crystal  space group  system  theory  remark  result
Ta3W5C3N5  Pm, No. 6  neutral vacancy on the nitrogen sublattice (VN) (site 3 of 5), 32-atom supercell, referenced to the pure elements  PET-MAD-S 1.6 (machine-learned potential)  doubtful: it relaxed to a cell whose proportions differ from the given one's by over 8%  E_f 1.69 eV
MgBeSn2P4  I-4, No. 82  -  DFT (LDA)  -  theoretical largest Eg near the Fermi energy 1.012 eV; theoretical energy gap between occupied and unoccupied states 1.012 eV
La6Co2N  C2/m, No. 12  -  DFT-PBEsol  -  shortest nearest-neighbor distance 2.417 Å
PbZnTe2  P3m1, No. 156  2D sheet, 2 ML  DFT (LDA)  doubtful  conduction band minimum below the vacuum level 4.51 eV
Y2AgSe  Cmcm  (110) surface, 11.7 Å film  DFT-PBEsol  -  specific surface energy 1.22 J/m2
Zr4TaNb3N8  Amm2, No. 38  carbon dopant on a nitrogen site (CN) (next to 3 Nb, 1 Ta and 2 Zr), 1 of 16 replaced  DFT-HSE06  -  N(E) within ~0.4 eV of EF 0.322 states/eV per atom
K2PtTe2  C2/m, No. 12  neutral vacancy on the platinum sublattice (VPt), 35-atom supercell, referenced to the pure elements  vdW-DF-cx  doubtful: it includes the strain energy of another functional's geometry  E_f 1.29 eV
Zr3NbC4  Cmmm, No. 65  neutral vacancy on the carbon sublattice (VC) (next to 1 Nb and 5 Zr), 32-atom supercell, referenced to the pure elements  r2SCAN+SOC  -  E_f 1.25 eV
TaNbNi  Fddd  (010) surface, 6.3 Å film  DFT-r2SCAN  -  electron work function 4.28 eV
Ba2MgGa3Al4  P-4m2, No. 115  neutral vacancy on the aluminum sublattice (VAl) (site 3 of 3), 30-atom supercell, referenced to the pure elements  DFT-PBEsol  -  E_f 0.51 eV
La2Rh2Pd  P4/mbm, No. 127  (100)-oriented surface, 7.4 Å thin film  HISS  -  theoretical VBM–CBM gap 0.00 eV
MnPtGe  P-6m2, No. 187  (11-20)-oriented surface, 8.5 Å thin film  DFT-PBEsol  -  N(E) within ~0.2 eV of EF 0.582 states/eV per atom; spin polarization near the Fermi level -12.64 %; largest single-site spin moment (m_max) 3.727 μ_B
Cs4RhO4  I4/m, No. 87  -  DFT-r2SCAN  not the ground state  largest single-site spin moment (m_max) 1.479 μ_B
MnS2O6F2  P-3, No. 147  neutral antisite manganese on the sulfur sublattice (MnS), simulation box of 33 atoms  optB88-vdW  doubtful: the run may have ended in a false, metastable or unconverged electronic or spin state  total spin magnetic moment of the cell 12.01 μ_B; largest single-site spin moment (m_max) 4.119 μ_B
La4CoBi2  Cmmm  -  DFT-PBEsol  -  atomic volume 29.4 Å³/atom
ZrPtZnIn  -  film with its surfaces parallel to the (110) planes, ~9 Å thick  DFT-PBEsol  doubtful  electron work function 4.49 eV
Y4CoAg  C2/c  (100) surface, 8.1 Å film  HISS  doubtful: it includes the strain energy of another functional's geometry  specific surface energy 1.01 J/m2
In4AlP4Sb  Cm, No. 8  neutral vacancy on the indium sublattice (VIn) (site 1 of 4), simulation box of 30 atoms  DFT-r2SCAN  -  average nearest-neighbor outward relaxation at the defect site -0.138 Å; greatest distance moved by any host atom 0.234 Å
VCuAl  P4/nmm, No. 129  zirconium dopant on a vanadium site (Zr_{V}), 1 of 8 replaced  DFT-r2SCAN  -  lattice parameter a 3.108 Å; cell parameter along the c axis 8.508 Å; doped-site bond distance d_avg, averaged over the 14 nearest neighbours 2.863 Å; change in cell volume per atom 3.636 %
VMo11  Immm, No. 71  (001)-oriented surface, 6.6 Å thin film  HSEsol  -  electron work function 4.95 eV
Rb2Li2PbO4  C2/m, No. 12  (010)-oriented surface, 3.4 Å thin film  DFT-HSE06  -  conduction band minimum below the vacuum level 1.68 eV
SrV2O6  C2/m, No. 12  -  DFT-HSE06  -  theoretical smallest direct gap 4.153 eV
ScCo  Pm-3m  (110) surface, 13.0 Å film  DFT-HSE06  -  net magnetic moment μ 0.28 μ_B/atom
Ag3AsS4  Pmn21  Br substituting for S (site 1 of 3), 1 in 16  DFT-PBEsol  -  substitution energy E_sub -0.14 eV
ScCoBN  P4/nmm  (100) surface, 9.9 Å film  DFT-r2SCAN  -  electron work function 4.06 eV
CsK2InBr4  I4/mmm, No. 139  -  HSEsol  -  theoretical VBM–CBM gap 3.13 eV
SrIrZnSn  R3m, No. 160  antimony dopant on a tin site (SbSn), 1 of 8 replaced  DFT-r2SCAN  -  lattice parameter a 4.445 Å; cell parameter along the c axis 16.93 Å; doped-site bond distance d_avg, averaged over the 6 nearest neighbours 2.785 Å; change in cell volume per atom -0.047 %
YZrMo4  F-43m, No. 216  niobium dopant on a zirconium site (NbZr), 1 of 4 replaced  DFT-r2SCAN  -  N(E) within ~0.4 eV of EF 0.784 states/eV per atom
Cu10Sn3  P63/m  Bi substituting for Sn, 1 in 6  DFT-r2SCAN  -  N(E) within ~0.4 eV of EF 0.237 states/eV per atom
NdTlS2  R-3m  -  DFT-r2SCAN  -  atomic volume 27.9 Å³/atom
MnNiSe2  P-3m1, No. 164  -  DFT-HSE06  doubtful  net magnetic moment μ 0.75 μ_B/atom
In5As3Sb2  C2/m  neutral As-on-In antisite (site 1 of 3), 30-atom cell  DFT (LDA)  -  N(E) within ~0.4 eV of EF 0.514 states/eV per atom